First-principles data

- Mg2Zn16P6Se9 in No. 22: r2SCAN+rVV10 bulk modulus 71 GPa